Calculations on MoCrW2O12 in P4 with GGA-PBEsol (remark: doubtful: the cell and its end members may not have kept one structure) yield an energy of mixing from WMoO6 and WCrO6 in the P4cc structure of 13.57 meV/atom.

With GGA-PBE, we obtain for CoFe4 in I4/m a lattice constant a of 6.373 Å and a lattice constant c of 2.848 Å.

Calculations on the (001) surface of scheelite-type LuVO4 in I41/a (8.2 Å film) with GGA-PBE yield an ionization potential of 7.38 eV.

With GGA-PBEsol, we obtain for a LiC(0 1 0) slab in Immm (12.0-Å-thick slab) a mean distance to the nearest neighbour of 1.721 Å, a distance between the film's outermost nuclei of 10.71 Å and a shortest distance between two atoms of 1.256 Å.

Calculations on a (10-10) slab of lonsdaleite (C) in P63/mmc (H-capped slab of thickness 4.4 Å) with PBE0@PBE yield a calculated band gap of 4.10 eV. Measurements on bulk C (diamond, Fd-3m) find a band gap of 5.5 eV (298 K).

With AM05, we obtain for HfTiN2 in C2/m (remark: doubtful: it includes the strain energy of another functional's geometry) a formation energy of -1.82 eV/atom.

Calculations on the (001) surface of CoFe in P2/c (8.0 Å film) with GGA-PBE yield a density of states within about 0.2 eV of the Fermi level of 0.920 states/eV per atom, a spin polarisation near the Fermi level of -62.22 % and a largest spin moment on one atom of 2.964 μB.

Calculations on an AuCd-type IrMo(1 1 0) slab (4.7-Å-thick slab) with GGA-PBE yield a surface energy of 2.98 J/m2.

Calculations on a Ta2MgO6(0 0 1) slab in P42/mnm (13.8-Å-thick slab) with GGA-PBE yield an electron affinity of 4.89 eV.

Calculations on the neutral cobalt vacancy (next to 4 Fe and 4 Si) in Co6Fe2MnSi3 in I4/mmm (24-atom supercell, referenced to the pure elements) with GGA-PBE yield a formation energy of 0.82 eV.

With GGA-PBEsol, we obtain for the (10-10) surface of TaN in P-62m (12.0 Å film) a density of states within about 0.2 eV of the Fermi level of 0.344 states/eV per atom.

With GGA-PBE, we obtain for vanadium replacing molybdenum (site 1 of 3) in Mo5B6 in Cmmm (x_V = 20%) a density of states within about 0.4 eV of the Fermi level of 0.427 states/eV per atom.

Calculations on HfGeZrTiO8 in P2 with GGA-PBEsol yield a density of 5.753 g/cm³, a mean distance to the nearest neighbour of 1.928 Å, a lattice constant a of 5.427 Å, a lattice constant b of 5.445 Å, a lattice constant c of 5.724 Å and a β of the conventional cell of 117.8 °.

Calculations on silicon replacing boron (next to 2 P and 2 Sb) in AlB3P2Sb2 in Cmm2 (substituted fraction x = 1/12) with GGA-PBEsol yield a density of states within about 0.4 eV of the Fermi level of 0.130 states/eV per atom.

Calculations on the neutral aluminum vacancy in AlBN2 in P-4m2 (32-atom supercell) with GGA-PBE yield a mean outward shift of the defect site's first shell of neighbours of 0.044 Å and a largest shift of a host atom of 0.202 Å.

Calculations on a SnGaMn(1 0 0) slab in P4/nmm (8.1-Å-thick slab) with LDA yield a magnetic moment of 0.81 μB/atom.